Calculated properties

Within r²SCAN+rVV10, an isolated Cu adatom on Cu(100) with 0.25 ML I (remark: the added element's arrangement is assumed) is found to have a d_TS(ad–Cu), shortest, lowest-barrier hop of 2.34 angstrom, a height above the topmost atom of the clean surface at the saddle point of the lowest-barrier hop of -0.19 angstrom, a Bader charge at the transition state for the most favourable hop of 0.25 e and an abs(μ_spin) on the adatom (Hirshfeld, easiest-hop saddle) of 0.00 μB.